DFT results

Ba2SrCdTe4 (space group Imma), Imma-type order, 62% pairs of dissimilar atoms
functional: PET-OMat-S (machine-learned potential)
polycrystalline transverse sound velocity: 1.523 km/s
Debye temperature from elastic constants: 149.6 K

CuHSe (space group Ama2)
functional: DFT-PBEsol
polycrystalline transverse sound velocity: 1.402 km/s
Debye temperature from elastic constants: 193.2 K

Co2Pt7 (space group P-31m)
functional: DFT (r2SCAN)
polycrystalline transverse sound velocity: 2.220 km/s
Debye temperature from elastic constants: 303.4 K

LuSbO3 (space group R3m)
functional: PBEsol+D3(BJ)
polycrystalline transverse sound velocity: 2.043 km/s
Debye temperature from elastic constants: 270.6 K

Fe13CoIr2 (space group P4/mmm)
functional: DFT-PBEsol
polycrystalline transverse sound velocity: 3.040 km/s
Debye temperature from elastic constants: 446.7 K

V2Pd3Au3 (space group Fmmm)
functional: DFT (r2SCAN)
polycrystalline transverse sound velocity: 1.808 km/s
Debye temperature from elastic constants: 241.2 K

Mn2Ir3Ge (space group P63/mmc)
functional: DFT (r2SCAN)
remark: not the ground state
polycrystalline transverse sound velocity: 2.159 km/s
Debye temperature from elastic constants: 290.2 K

Hf3Mn4Al (space group R-3m)
functional: DFT (r2SCAN)
polycrystalline transverse sound velocity: 2.345 km/s
Debye temperature from elastic constants: 310.3 K